Calculated properties

With r2SCAN+rVV10, we obtain for tetragonal Sm$_{2}$ZnBi$_{4}$ intermetallic (P$\bar{4}$m2, No. 115) a ρ of 9.92 g/cc, a decomposition energy ΔE$_{d}$ (compound minus competing phases) of 30 meV atom⁻¹ and a DOS(E$_{F}$) of 0.28 per eV per atom.

Calculations on Ni4Sb (I4/m) with r2SCAN yield a ρ of 9.78 g/cc, an E$_{coh}$ per atom of 4.28 eV per atom and a DOS(E$_{F}$) of 0.79 per eV per atom.

Calculations on NaI (Fm-3m) with r2SCAN+rVV10 yield a ρ of 3.80 g/cc, a decomposition energy ΔE$_{d}$ (compound minus competing phases) of -795 meV atom⁻¹ and an E$_{coh}$ per atom of 2.77 eV per atom. In the lab, NaI (Fm-3m) shows a density of 3.667 g/cm³ (NaCl type, 293 K, X-ray) and a cohesive energy of 2.606 eV per atom (experimental atomization energy per formula unit).

Calculations on tetragonal Yb$_{2}$AlGe$_{2}$ (ytterbium aluminum germanide) (P4/mbm, No. 127) with r2SCAN yield a ρ of 8.21 g/cc, a decomposition energy ΔE$_{d}$ (compound minus competing phases) of 0 meV atom⁻¹, an E$_{coh}$ per atom of 3.79 eV per atom and a DOS(E$_{F}$) of 0.86 per eV per atom.

Calculations on monoclinic SrBiSb (strontium bismuth antimonide) (P2$_{1}$/m, No. 11) with r2SCAN yield a ρ of 6.91 g/cc, a decomposition energy ΔE$_{d}$ (compound minus competing phases) of 16 meV atom⁻¹, an E$_{coh}$ per atom of 2.96 eV per atom and a DOS(E$_{F}$) of 0.144 per eV per atom.

With r2SCAN, we obtain for CuSiAsSe (Pmn21) a ρ of 4.94 g/cc, a decomposition energy ΔE$_{d}$ (compound minus competing phases) of -6 meV atom⁻¹ and an E$_{coh}$ per atom of 3.74 eV per atom.

With r2SCAN, we obtain for KRh2Te2 (I4/mmm) (no spin) a ρ of 6.61 g/cc, an E$_{coh}$ per atom of 3.78 eV per atom and a DOS(E$_{F}$) of 0.86 per eV per atom.

With r2SCAN, we obtain for Cs3ThO3I (P63/m) a ρ of 4.54 g/cc, a decomposition energy ΔE$_{d}$ (compound minus competing phases) of 133 meV atom⁻¹ and an E$_{coh}$ per atom of 4.57 eV per atom.

Calculations on Li5Zn4Pb (C2) with r2SCAN yield a ρ of 5.36 g/cc, a decomposition energy ΔE$_{d}$ (compound minus competing phases) of 14 meV atom⁻¹, an E$_{coh}$ per atom of 1.91 eV per atom and a DOS(E$_{F}$) of 0.25 per eV per atom.

Calculations on orthorhombic Na$_{2}$UO$_{4}$ (sodium uranium oxide) (Cmmm, No. 65) with r2SCAN yield a ρ of 5.11 g/cc, a decomposition energy ΔE$_{d}$ (compound minus competing phases) of 56 meV atom⁻¹ and an E$_{coh}$ per atom of 5.47 eV per atom. Experiment gives Na2UO4 (Cmmm) a density of 5.71 g/cm³ (orthorhombic).

With r2SCAN+rVV10, we obtain for orthorhombic Ba$_{2}$CdBi$_{2}$ intermetallic (Ibam, No. 72) a ρ of 6.80 g/cc, a decomposition energy ΔE$_{d}$ (compound minus competing phases) of 5 meV atom⁻¹ and an E$_{coh}$ per atom of 3.12 eV per atom.

Calculations on hexagonal GdPdSn intermetallic (P$\bar{6}$2m, No. 189) with PBE yield a ρ of 9.40 g/cc, a decomposition energy ΔE$_{d}$ (compound minus competing phases) of -106 meV atom⁻¹, an E$_{coh}$ per atom of 4.45 eV per atom and a DOS(E$_{F}$) of 0.35 per eV per atom.

Calculations on Nb6Si2B (P-62m) with PBE yield a ρ of 7.34 g/cc, an E$_{coh}$ per atom of 6.86 eV per atom and a DOS(E$_{F}$) of 1.01 per eV per atom.

With r2SCAN, we obtain for monoclinic Na$_{2}$CuMgF$_{6}$ (sodium copper magnesium fluoride) (P2$_{1}$/c, No. 14) a ρ of 3.64 g/cc, a decomposition energy ΔE$_{d}$ (compound minus competing phases) of 19 meV atom⁻¹ and an E$_{coh}$ per atom of 4.20 eV per atom.

Calculations on FeMo2O4 (I41/amd) with r2SCAN+U yield a ρ of 6.08 g/cc and a decomposition energy ΔE$_{d}$ (compound minus competing phases) of -11 meV atom⁻¹.

With r2SCAN+U, we obtain for tetragonal CoV$_{2}$O$_{6}$ (cobalt vanadium oxide) (I4/mmm, No. 139) a ρ of 1.74 g/cc and a decomposition energy ΔE$_{d}$ (compound minus competing phases) of 39 meV atom⁻¹.